Task: estimate the r2SCAN+D4 result for monoclinic NbTiS6 (Pm).
Answer: mass density 3.64 g/cc and energy above the convex hull of competing phases 7 meV per atom

Q: What does HSE06 give for monoclinic Cs2TeI2Cl4 (C2/m)?
A: The calculated band gap is 2.55 eV.

Q: What does r2SCAN+rVV10 give for monoclinic BaTeO3 (P21/m)?
A: The frequency of the lowest Γ-point optical mode is 61 cm^-1, the maximum zone-center phonon frequency with LO-TO splitting is 768 cm^-1 and the minimum principal static dielectric constant εs,min is 8.64.

Task: estimate the r2SCAN+rVV10 result for Sr2As (R-3m).
Answer: mass density 3.13 g/cc, cohesive energy of the solid 3.35 eV per atom and total DOS at the Fermi energy 0.522 per eV per atom